Computed values

r2SCAN+rVV10 run on initially bare GaN(10-10), after replacing 2 N by 3 O at 6.1 places per nm², 0.99 nm² cell (remark: from a provisional projection) finished: average O-Ga ICOHP for added O bonded to 3 Ga (at least one of them more than 0.6 Å above the O) = -5.42 eV, average O-Ga bond order (ICOBI) for added O bonded to 3 Ga (at least one of them more than 0.6 Å above the O) = 0.57